Simulation summary

With r²SCAN, we obtain for La<sub>11</sub>Mn<sub>3</sub>C<sub>18</sub> (11-20) in R-3 (terminated by a half layer of La, with 3 C beneath) an outward shift δz of outer La atoms with respect to mid-slab of -0.11 Å.

With r2SCAN with HSE06 band edges, we obtain for a Zn dopant on a Li site in CsLiSO<sub>4</sub> (lithium cesium sulfate) in Pnma (remark: The perfect crystal gains by a distortion that a defect or a carrier set off in another calculation, so it is probably unstable at 0 K, and these numbers are for the undistorted form) a photoluminescence linewidth at 300 K for recombination of a valence-band hole with the defect in charge state -1 of 0.84 eV.

Calculations on As on Si's site next to As on Si's site in alpha-quartz SiO2 in P3221 with HSE (remark: the host may rearrange around As_Si–As_Si(0)) yield a defect magnetic moment μ in the q = 0 state of 0 Bohr magnetons.

Calculations on the (011) surface of Ca2NiSn6 in Amm2 (ending in Sn over Sn and Ni and, on the other side, ending in Sn over Ca and Sn) with r²SCAN yield a mean specific surface energy of 0.68 J m⁻² and a tensile surface stress averaged over both faces and all in-plane directions of 1.0 N/m.

With r²SCAN, we obtain for a statistically disordered mixed crystal of ZnGe(As<sub>0.893</sub>P<sub>0.107</sub>)<sub>2</sub> in I-42d a formation energy of -0.23 eV/atom.

With HSE, we obtain for a Zr dopant on an Y site in LaYTe<sub>3</sub> in Cmcm a (+/0) thermodynamic transition level above the valence band edge of 0.55 eV and a (+/0) thermodynamic transition level below the conduction band edge of 0.02 eV.

With r2SCAN with HSE06 band edges, we obtain for a native P interstitial in InAlP<sub>2</sub> in I-42d (remark: further charges may be stable) a (3+/+) thermodynamic transition level above the valence band edge of 0.12 eV, a (3+/+) thermodynamic transition level below the conduction band edge of 2.23 eV, a (+/0) thermodynamic transition level above the valence band edge of 1.13 eV, a (+/0) thermodynamic transition level below the conduction band edge of 1.22 eV, a (0/-) thermodynamic transition level above the valence band edge of 1.46 eV and a (0/-) thermodynamic transition level below the conduction band edge of 0.90 eV.

Calculations on antisite La on the Ti sublattice in orthorhombic La<sub>2</sub>TiO<sub>5</sub> with r2SCAN with HSE06 band edges yield a no. of unpaired electrons for defect charge +2 of 1, a no. of unpaired electrons for defect charge +1 of 0.00, a no. of unpaired electrons for defect charge 0 of 1 and a no. of unpaired electrons for defect charge -1 of 0.00.